Computed values

Q: What does r2SCAN+rVV10 give for a film of GaN(11-20) (P63mc) on Rb2HgO2(101) (I4/mmm)?
A: The work of interfacial separation is 0.877 J m⁻², the shortest interatomic distance across the interface is 1.89 Å and the interface dipole potential is 3.47 eV.

Q: What does r2SCAN+rVV10 give for R-3m CdCl2(0001) on P21/m TiS3(10-1)?
A: The work of interfacial separation is 0.227 J m⁻², the shortest interatomic distance across the interface is 3.36 Å and the interface dipole potential is -0.0716 eV.

Task: estimate the r2SCAN+rVV10 result for a film of Ca2Sn(001) (Pnma) on Si(100) (Fd-3m).
Answer: work of interfacial separation 1.84 J m⁻², shortest interatomic distance across the interface 2.62 Å and interface dipole potential -1.79 eV

Task: estimate the r2SCAN+rVV10 result for a film of ZnTe(110) (F-43m) on ScTaO4(110) (P2/c).
Answer: work of interfacial separation 0.366 J m⁻², shortest interatomic distance across the interface 1.97 Å and interface dipole potential 0.654 eV

Task: estimate the r2SCAN+rVV10 result for a film of Pt(111) (Fm-3m) on K2Te(111) (Fm-3m), lattice match 2 (remark: this method failed a lab check: work of separation).
Answer: work of interfacial separation 1.10 J m⁻²

Task: estimate the r2SCAN+rVV10 result for a film of Ti3O(10-10) (P-31c) on MgPdF6(01-12) (R-3) (remark: this method failed a lab check: work of separation).
Answer: work of interfacial separation 8.49 J m⁻²

Q: What does r2SCAN+rVV10 give for a film of CdS(100) (F-43m) on Mg3NF3(100) (Pm-3m)?
A: The work of interfacial separation is 0.853 J m⁻², the shortest interatomic distance across the interface is 2.29 Å and the interface dipole potential is 0.765 eV.

Task: estimate the r2SCAN+rVV10 result for a film of WO3(001) (P4/nmm) on MoO3(100) (Pnma).
Answer: work of interfacial separation 0.331 J m⁻², shortest interatomic distance across the interface 2.75 Å and interface dipole potential -0.148 eV